{"formula": "Al₇BN₈", "sg": "Cm", "case": "nitrogen antisite on the aluminum site, on the 4b lattice site at 0.26, 0.25, 0.51", "xc": "r²SCAN with HSE06 band edges", "remark": "further charges may be stable", "unpaired electrons (charge +2)": 0.00, "unpaired electrons (charge +1)": 1, "unpaired electrons (charge 0)": 0.00, "unpaired electrons (charge -1)": 1, "unpaired electrons (charge -2)": 0.00}
{"formula": "Cs₃B₆H₁₂Se₄Br", "sg": "P6₃mc", "case": "bromine antisite on the selenium site, Wyck. 2b, frac. coords. 1/3 2/3 0.28", "xc": "DFT-HSE06", "transition level above valence band (+1/-1) [eV]": 2.18, "transition level below conduction band (+1/-1) [eV]": 3.44}
{"formula": "BaOs2P2", "sg": "I4/mmm", "case": "(101) surface, ending in half a plane of Ba over Os", "xc": "DFT-r2SCAN", "work function [eV]": 3.1}
{"formula": "In2AlN3", "sg": "Cmc21", "case": "neutral N vacancy, site 8b at 0.15 0.18 0.6, N-rich", "xc": "DFT-r2SCAN", "formation energy [eV]": 1.9}
{"formula": "Ba₂Ca(HPO₄)₂(H₂PO₄)₂ (011) surface", "sg": "P2₁/c", "case": "BaHO₂ termination above HO, from the bulk band edges", "xc": "DFT-r2SCAN", "ionization energy [eV]": 7.1}
{"formula": "intermetallic ScHfCoIr (100) surface", "sg": "F-43m", "case": "CoIr termination above ScHf", "xc": "DFT-r2SCAN", "work function [eV]": 4.3}
{"formula": "Ti3O5", "sg": "C2/m", "xc": "DFT-r2SCAN", "formation energy [eV/atom]": -3.2, "experiment": "formation enthalpy = -2461 kJ/mol (monoclinic, 298 K)"}
{"formula": "MgBeSn₂P₄ (magnesium beryllium tin phosphide)", "sg": "I-4", "case": "aluminum at the magnesium position", "xc": "r²SCAN with HSE06 band edges", "transition level above valence band (+1/0) [eV]": 1.85, "transition level below conduction band (+1/0) [eV]": 0.03}